DFT results

* CoSeBr in C2/m, No. 12, two-dimensional (2D) nanosheet, 4-layer stack: HSE06 calculated band gap 1.90 eV
* (010) GaIn₂BiS₆ surface in P2₁/m, No. 11, d_slab = 5.7 Å: GGA-PBEsol calculated band gap 1.50 eV
* (101) Al₃Ni₂Ru surface in P4/mmm, No. 123, d_slab = 5.6 Å: HSE06 calculated band gap 0.00 eV
* ZrSe in I4₁md, No. 109: HSE06 calculated band gap 0.19 eV
* CaO₃ in Aea2, No. 41: LDA calculated band gap 2.25 eV
* (111) Pb₃Yb surface in Pm3̄m, No. 221, d_slab = 5.6 Å: HISS+SOC calculated band gap 0.00 eV; vs experimental value: bulk Pb3Yb (L1_2, Pm-3m): band gap 0 eV (a metal, no gap)
* (010) Cd₃Mg₂S₂Se₃ surface in Cm, No. 8, d_slab = 6.3 Å: HSE06 calculated band gap 3.00 eV
* Ga₆Te₅Se in Cm, No. 8, two-dimensional (2D) nanosheet, 1L: HSE06+D3 calculated band gap 2.17 eV